formula & space group & functional & remark & mixing energy relative to WSnS₄ and WTiS₄ in the Imma structure [meV/atom] \\
\hline
W₂TiSnS₈ & #12 & LDA & doubtful: it includes the strain energy of another functional's geometry & -9.682 \\